{"formula": "MnCuPo2", "sg": "P4/nmm", "xc": "r²SCAN with spin-orbit coupling, self-consistent", "magnetic anisotropy energy density K calculated self-consistently with r²SCAN [MJ/m³]": 3.18, "magnetocrystalline anisotropy energy per magnetic site in r2SCAN with self-consistent spin-orbit coupling [meV]": 2.272}
{"formula": "TaFe7C", "sg": "Cmmm", "xc": "r²SCAN with spin-orbit coupling, self-consistent", "magnetic anisotropy energy density K calculated self-consistently with r²SCAN [MJ/m³]": 1.26, "magnetocrystalline anisotropy energy per magnetic site in r2SCAN with self-consistent spin-orbit coupling [meV]": 0.121}
{"formula": "ThFeCo3Ir", "sg": "P-6m2", "xc": "r²SCAN with spin-orbit coupling, self-consistent", "magnetic anisotropy energy density K calculated self-consistently with r²SCAN [MJ/m³]": 8.18, "magnetocrystalline anisotropy energy per magnetic site in r2SCAN with self-consistent spin-orbit coupling [meV]": 1.180}
{"formula": "Fe₄C", "sg": "P6₁22", "xc": "r²SCAN with spin-orbit coupling, self-consistent", "magnetic anisotropy energy density K calculated self-consistently with r²SCAN [MJ/m³]": 2.07, "magnetocrystalline anisotropy energy per magnetic site in r2SCAN with self-consistent spin-orbit coupling [meV]": 0.172}
{"formula": "Mn₂GaBi", "sg": "P4/nmm", "xc": "r²SCAN with spin-orbit coupling, self-consistent", "magnetic anisotropy energy density K calculated self-consistently with r²SCAN [MJ/m³]": 26.54, "magnetocrystalline anisotropy energy per magnetic site in r2SCAN with self-consistent spin-orbit coupling [meV]": 6.748}
{"formula": "Mn₅Ir₃", "sg": "P-4m2", "xc": "r²SCAN with spin-orbit coupling, self-consistent", "magnetic anisotropy energy density K calculated self-consistently with r²SCAN [MJ/m³]": 3.11, "magnetocrystalline anisotropy energy per magnetic site in r2SCAN with self-consistent spin-orbit coupling [meV]": 0.428}
{"formula": "FeNi₇", "sg": "Fm-3m", "xc": "the calculation of magnetocrystalline anisotropy (cubic symmetry alone, to second order)", "magnetic anisotropy energy density K calculated self-consistently with r²SCAN [MJ/m³]": 0.00, "magnetocrystalline anisotropy energy per magnetic site in r2SCAN with self-consistent spin-orbit coupling [meV]": 0.000, "self-consistent r2SCAN anisotropy field [T]": 0.0, "theoretical maximum BH product from self-consistent r2SCAN calculations [kJ/m³]": 0, "dimensionless magnetic hardness calculated self-consistently with r²SCAN": 0.00}
{"formula": "FeIr", "sg": "P-6m2", "xc": "r²SCAN with spin-orbit coupling, self-consistent", "magnetic anisotropy energy density K calculated self-consistently with r²SCAN [MJ/m³]": 11.38, "magnetocrystalline anisotropy energy per magnetic site in r2SCAN with self-consistent spin-orbit coupling [meV]": 1.881}